Calculations on the (100) surface of BaAg2BSe4 [I-42m] (13.6 Å film) with DFT-HSE06 yield a density of states within about 0.2 eV of the Fermi level of 0.295 states/eV per atom.

With DFT-PBEsol, we obtain for the (11-20) face of MnFeNi2 [R3m] (3.7 Å film) a density of states within about 0.2 eV of the Fermi level of 1.241 states/eV per atom, a spin polarisation near the Fermi level of -35.37 % and a largest spin moment on one atom of 3.747 μB.

Calculations on the (100) surface of Sr2Ti2Bi2OF2 [I4/mmm] (6.1 Å film) with DFT (LDA) (remark: doubtful) yield a density of states within about 0.2 eV of the Fermi level of 0.503 states/eV per atom.

With DFT-HSE06, we obtain for the (100) face of MoB-type WB (4.7 Å film) a density of states within about 0.2 eV of the Fermi level of 0.387 states/eV per atom.

With DFT-r2SCAN, we obtain for the (110) face of Au4Ag [C2/m] (10.3 Å film) a density of states within about 0.2 eV of the Fermi level of 0.249 states/eV per atom.

With DFT-r2SCAN, we obtain for a slab cut parallel to the (110) plane of ScPtGaAl (about 12 Å thick (on the ordered crystal's own axes), with Zr for the outermost Sc) a density of states within about 0.2 eV of the Fermi level of 0.529 states/eV per atom.

With DFT-r2SCAN, we obtain for the (11-20) surface of MgScS2 [R-3m] (10.8 Å film) a density of states within about 0.2 eV of the Fermi level of 0.620 states/eV per atom.

With DFT-r2SCAN, we obtain for the (001) face of HfW2TiO8 [Immm] (10.3 Å film) a density of states within about 0.2 eV of the Fermi level of 0.447 states/eV per atom.